Calculated properties

crystal	space group	functional	result
CrVO4-type InPO4	Cmcm	r2SCAN + spin-orbit coupling	spin splitting ΔE_VB 0.00 meV; spin-splitting parameter α of the valence band 0.00 eV Å; spin splitting Δ_CB 0.00 meV; linear spin-splitting coefficient of the conduction band 0.00 eV Å
TaO2	I4_1/a	r2SCAN + spin-orbit coupling	spin splitting ΔE_VB 0.00 meV; spin-splitting parameter α of the valence band 0.00 eV Å; spin splitting Δ_CB 0.00 meV; linear spin-splitting coefficient of the conduction band 0.00 eV Å
IrInCl6	C2	r2SCAN + spin-orbit coupling	spin splitting ΔE_VB 43 meV; spin splitting Δ_CB 26 meV; linear spin-splitting coefficient of the conduction band 0.08 eV Å
scheelite-type CaSeO4	-	r2SCAN + spin-orbit coupling	spin splitting ΔE_VB 0.00 meV; spin-splitting parameter α of the valence band 0.00 eV Å; spin splitting Δ_CB 0.00 meV; linear spin-splitting coefficient of the conduction band 0.00 eV Å
C11H11CaNO7	P-1	r2SCAN + spin-orbit coupling	spin splitting ΔE_VB 0.00 meV; spin-splitting parameter α of the valence band 0.00 eV Å; spin splitting Δ_CB 0.00 meV; linear spin-splitting coefficient of the conduction band 0.00 eV Å
Bi5AuBa8	I-4	r2SCAN + spin-orbit coupling	spin splitting ΔE_VB 170 meV; spin splitting Δ_CB 68 meV
C5H7N3O2	P-1	r2SCAN + spin-orbit coupling	spin splitting ΔE_VB 0.00 meV; spin-splitting parameter α of the valence band 0.00 eV Å; spin splitting Δ_CB 0.00 meV; linear spin-splitting coefficient of the conduction band 0.00 eV Å
C16H16I2O14Zn2	C2	r2SCAN + spin-orbit coupling	spin splitting ΔE_VB 4 meV; spin-splitting parameter α of the valence band 0.07 eV Å; spin splitting Δ_CB 5 meV
Cd2HgTe3	Cc	r2SCAN + spin-orbit coupling	spin splitting ΔE_VB 0.00 meV; spin splitting Δ_CB 0.00 meV; linear spin-splitting coefficient of the conduction band 0.08 eV Å
C30H30ClNO6S	P1	r2SCAN + spin-orbit coupling	spin splitting ΔE_VB 0.00 meV; spin splitting Δ_CB 0.00 meV
Ta2Bi2CaO9	C2/m	r2SCAN + spin-orbit coupling	spin splitting ΔE_VB 0.00 meV; spin-splitting parameter α of the valence band 0.00 eV Å; spin splitting Δ_CB 0.00 meV; linear spin-splitting coefficient of the conduction band 0.00 eV Å
GaLiNa2F6	P2_1/c	r2SCAN + spin-orbit coupling	spin splitting ΔE_VB 0.00 meV; spin-splitting parameter α of the valence band 0.00 eV Å; spin splitting Δ_CB 0.00 meV; linear spin-splitting coefficient of the conduction band 0.00 eV Å